Computed values

Task: estimate the ωB97X-D3(BJ) result for gaseous V(vinyl)Cl3⁺ (triplet, rearranged, cation of: trichloro(vinyl)vanadium).
Answer: distance between the closest pair of vanadium and carbon atoms 2.331 Å and distance between the closest pair of vanadium and chlorine atoms 2.121 Å